Computed values

With DFT-HSE06, we obtain for Na2RuONBr5 [Pnma] a calculated lowest direct bandgap of 3.14 eV. With r2SCAN+rVV10, we obtain for K2TlTaS4 [P-421c] (spin-unpolarized) a calculated lowest direct bandgap of 3.02 eV.